Q: What does HSE06 on r2SCAN geometries give for a Ga atom (bonded to 4 O; 3.76 Å from the defect) at an O vacancy holding one H (charge +1; as H on metal; the missing O was bonded to 2 In, 1 Ga and 1 Zn; nearest metals In at 2.1 Å, Zn at 2.2 Å, Ga at 2.2 Å, In at 2.8 Å and Ga at 3.3 Å) in melt-quenched amorphous InGaZnO4 (quench rate 3 K/ps) (remark: such values missed their lab check; a learned potential made the glass; includes a lasting rearrangement of the glass)?
A: The ⁷¹Ga C_Q is -15.9 MHz.